Within RPBE//rev-vdW-DF2, the reaction SiCl3OC(CH3)(CHC(CH3)(O))* → acac* + SiCl3* on Si-terminated CoSi2(111) (acac: acetylacetonate) (remark: DFT didn't follow the whole path) is found to have an apparent activation barrier, referenced to the gas-phase reactant of 2.15 eV.
a single Cu adatom on 1 ML pseudomorphic Ag/Mo(110) was studied in r²SCAN+rVV10 (remark: the clean slab's structure differs between functionals; the added element's arrangement is assumed), where its energy change when the adatom swaps with a surface atom equals -0.759 eV.